Simulation summary

Q: What does r2SCAN+rVV10 give for Cu2HgSiTe3Se(110) surface (Cm, monoclinic) (outermost layer half a layer of Hg, subsurface Te, Cu and Te, from the bulk band edges)?
A: The VBM depth below vacuum is 4.65 eV.

Q: What does HSE give for In4Sn3O12(01-1) surface (P1, triclinic) (outermost layer 2 O, subsurface O, 2 O and InO, from the bulk band edges)?
A: The VBM depth below vacuum is 8.10 eV.

Q: What does r2SCAN+rVV10 give for AgZnGaSe3(010) surface (Cm, monoclinic) (outermost layer AgZnGaSe3, subsurface AgZnGaSe3, from the bulk band edges)?
A: The VBM depth below vacuum is 5.29 eV.

Task: estimate the r²SCAN result for La3CoAlS7(10-10) surface (P63, hexagonal) (outermost layer half a layer of Co, subsurface S, from the bulk band edges).
Answer: VBM depth below vacuum 5.47 eV

Task: estimate the HSE result for BeSiAsP(001) surface (I212121, orthorhombic) (outermost layer half a layer of As, subsurface BeSi, from the bulk band edges).
Answer: VBM depth below vacuum 6.02 eV

Q: What does r²SCAN give for MgBeSi2P4(101) surface (I-4, tetragonal) (outermost layer half a layer of Mg, subsurface P and Be, from the bulk band edges)?
A: The VBM depth below vacuum is 5.26 eV.

Q: What does HSE give for Sc2TiO5(010) surface (Cmc21, orthorhombic) (outermost layer O, subsurface O and ScTi, from the bulk band edges)?
A: The VBM depth below vacuum is 8.60 eV.

Q: What does r2SCAN+rVV10 give for Ag3VSe2S2(110) surface (Cmm2, orthorhombic) (outermost layer half a layer of Ag, subsurface Se, from the bulk band edges)?
A: The VBM depth below vacuum is 4.34 eV.